Calculated properties

## gaseous ZnMe(OtBu), name: (tert-butoxo)(methyl)zinc
G0W0@ωB97X-D3(BJ)//ωB97X-D3(BJ) results
remark: not checked against measurements
binding energy of occupied level 2 counted down from the HOMO, degenerate levels counted once: 9.7 eV
binding energy of occupied level 3 counted down from the HOMO, degenerate levels counted once: 11.0 eV
binding energy of occupied level 4 counted down from the HOMO, degenerate levels counted once: 12.2 eV
binding energy of occupied level 5 counted down from the HOMO, degenerate levels counted once: 12.8 eV
binding energy of occupied level 6 counted down from the HOMO, degenerate levels counted once: 13.0 eV
binding energy of occupied level 7 counted down from the HOMO, degenerate levels counted once: 13.8 eV

## gaseous GaCl2(dmp), name: dichloro(3-dimethylaminopropyl)gallium
G0W0@ωB97X-D3(BJ)//ωB97X-D3(BJ) results
remark: not checked against measurements
binding energy of occupied level 2 counted down from the HOMO, degenerate levels counted once: 10.6 eV
binding energy of occupied level 3 counted down from the HOMO, degenerate levels counted once: 10.8 eV
binding energy of occupied level 4 counted down from the HOMO, degenerate levels counted once: 10.8 eV
binding energy of occupied level 5 counted down from the HOMO, degenerate levels counted once: 11.4 eV
binding energy of occupied level 6 counted down from the HOMO, degenerate levels counted once: 11.7 eV
binding energy of occupied level 7 counted down from the HOMO, degenerate levels counted once: 12.6 eV

## gaseous Al(OAc)3, name: tris(acetato)aluminium
G0W0@ωB97X-D3(BJ)//ωB97X-D3(BJ) results
remark: not checked against measurements
binding energy of occupied level 2 counted down from the HOMO, degenerate levels counted once: 11.8 eV
binding energy of occupied level 3 counted down from the HOMO, degenerate levels counted once: 12.1 eV
binding energy of occupied level 4 counted down from the HOMO, degenerate levels counted once: 13.9 eV
binding energy of occupied level 5 counted down from the HOMO, degenerate levels counted once: 13.9 eV
binding energy of occupied level 6 counted down from the HOMO, degenerate levels counted once: 14.3 eV
binding energy of occupied level 7 counted down from the HOMO, degenerate levels counted once: 14.8 eV

## gaseous SnMe3(O2CH), name: (formato)trimethyltin
G0W0@ωB97X-D3(BJ)//ωB97X-D3(BJ) results
remark: not checked against measurements
binding energy of occupied level 2 counted down from the HOMO, degenerate levels counted once: 10.5 eV
binding energy of occupied level 3 counted down from the HOMO, degenerate levels counted once: 10.8 eV
binding energy of occupied level 4 counted down from the HOMO, degenerate levels counted once: 11.4 eV
binding energy of occupied level 5 counted down from the HOMO, degenerate levels counted once: 11.7 eV
binding energy of occupied level 6 counted down from the HOMO, degenerate levels counted once: 14.2 eV
binding energy of occupied level 7 counted down from the HOMO, degenerate levels counted once: 14.5 eV

## gaseous SnMeEt, name: ethyl(methyl)tin
G0W0@ωB97X-D3(BJ)//ωB97X-D3(BJ) results
remark: not checked against measurements
binding energy of occupied level 2 counted down from the HOMO, degenerate levels counted once: 9.5 eV
binding energy of occupied level 3 counted down from the HOMO, degenerate levels counted once: 12.4 eV
binding energy of occupied level 4 counted down from the HOMO, degenerate levels counted once: 12.7 eV
binding energy of occupied level 5 counted down from the HOMO, degenerate levels counted once: 13.8 eV
binding energy of occupied level 6 counted down from the HOMO, degenerate levels counted once: 14.9 eV
binding energy of occupied level 7 counted down from the HOMO, degenerate levels counted once: 15.1 eV

## gaseous TeMePh, name: methyl(phenyl)tellurium
G0W0@ωB97X-D3(BJ)//ωB97X-D3(BJ) results
remark: not checked against measurements
binding energy of occupied level 2 counted down from the HOMO, degenerate levels counted once: 9.3 eV
binding energy of occupied level 3 counted down from the HOMO, degenerate levels counted once: 9.7 eV
binding energy of occupied level 4 counted down from the HOMO, degenerate levels counted once: 10.4 eV
binding energy of occupied level 5 counted down from the HOMO, degenerate levels counted once: 11.3 eV
binding energy of occupied level 6 counted down from the HOMO, degenerate levels counted once: 12.3 eV
binding energy of occupied level 7 counted down from the HOMO, degenerate levels counted once: 12.7 eV

## gaseous ZnMe(hfac), name: (hexafluoroacetylacetonato)(methyl)zinc
G0W0@ωB97X-D3(BJ)//ωB97X-D3(BJ) results
remark: not checked against measurements
binding energy of occupied level 2 counted down from the HOMO, degenerate levels counted once: 10.6 eV
binding energy of occupied level 3 counted down from the HOMO, degenerate levels counted once: 11.2 eV
binding energy of occupied level 4 counted down from the HOMO, degenerate levels counted once: 12.7 eV
binding energy of occupied level 5 counted down from the HOMO, degenerate levels counted once: 13.8 eV
binding energy of occupied level 6 counted down from the HOMO, degenerate levels counted once: 14.2 eV
binding energy of occupied level 7 counted down from the HOMO, degenerate levels counted once: 15.1 eV

## gaseous Te(OH)(OMe), name: hydroxo(methoxo)tellurium
G0W0@ωB97X-D3(BJ)//ωB97X-D3(BJ) results
remark: not checked against measurements
binding energy of occupied level 2 counted down from the HOMO, degenerate levels counted once: 10.9 eV
binding energy of occupied level 3 counted down from the HOMO, degenerate levels counted once: 11.3 eV
binding energy of occupied level 4 counted down from the HOMO, degenerate levels counted once: 12.6 eV
binding energy of occupied level 5 counted down from the HOMO, degenerate levels counted once: 13.1 eV
binding energy of occupied level 6 counted down from the HOMO, degenerate levels counted once: 14.8 eV
binding energy of occupied level 7 counted down from the HOMO, degenerate levels counted once: 15.6 eV

## gaseous Bi(SiH3)3, name: tris(silyl)bismuth
G0W0@ωB97X-D3(BJ)//ωB97X-D3(BJ) results
remark: not checked against measurements
binding energy of occupied level 2 counted down from the HOMO, degenerate levels counted once: 9.6 eV
binding energy of occupied level 3 counted down from the HOMO, degenerate levels counted once: 12.3 eV
binding energy of occupied level 4 counted down from the HOMO, degenerate levels counted once: 12.8 eV
binding energy of occupied level 5 counted down from the HOMO, degenerate levels counted once: 13.1 eV
binding energy of occupied level 6 counted down from the HOMO, degenerate levels counted once: 16.6 eV
binding energy of occupied level 7 counted down from the HOMO, degenerate levels counted once: 17.6 eV

## gaseous TeCl(OiPr), name: chloro(isopropoxo)tellurium
G0W0@ωB97X-D3(BJ)//ωB97X-D3(BJ) results
remark: not checked against measurements
binding energy of occupied level 2 counted down from the HOMO, degenerate levels counted once: 10.7 eV
binding energy of occupied level 3 counted down from the HOMO, degenerate levels counted once: 11.3 eV
binding energy of occupied level 4 counted down from the HOMO, degenerate levels counted once: 12.0 eV
binding energy of occupied level 5 counted down from the HOMO, degenerate levels counted once: 12.1 eV
binding energy of occupied level 6 counted down from the HOMO, degenerate levels counted once: 12.8 eV
binding energy of occupied level 7 counted down from the HOMO, degenerate levels counted once: 13.2 eV

## gaseous TeMeBr, name: bromo(methyl)tellurium
G0W0@ωB97X-D3(BJ)//ωB97X-D3(BJ) results
remark: not checked against measurements
binding energy of occupied level 2 counted down from the HOMO, degenerate levels counted once: 10.4 eV
binding energy of occupied level 3 counted down from the HOMO, degenerate levels counted once: 11.2 eV
binding energy of occupied level 4 counted down from the HOMO, degenerate levels counted once: 11.7 eV
binding energy of occupied level 5 counted down from the HOMO, degenerate levels counted once: 12.5 eV
binding energy of occupied level 6 counted down from the HOMO, degenerate levels counted once: 15.1 eV
binding energy of occupied level 7 counted down from the HOMO, degenerate levels counted once: 18.9 eV

## gaseous AlF3(NHMe2), name: (dimethylamine)trifluoroaluminium
G0W0@ωB97X-D3(BJ)//ωB97X-D3(BJ) results
remark: not checked against measurements
binding energy of occupied level 2 counted down from the HOMO, degenerate levels counted once: 13.8 eV
binding energy of occupied level 3 counted down from the HOMO, degenerate levels counted once: 14.1 eV
binding energy of occupied level 4 counted down from the HOMO, degenerate levels counted once: 14.5 eV
binding energy of occupied level 5 counted down from the HOMO, degenerate levels counted once: 14.7 eV
binding energy of occupied level 6 counted down from the HOMO, degenerate levels counted once: 14.7 eV
binding energy of occupied level 7 counted down from the HOMO, degenerate levels counted once: 15.2 eV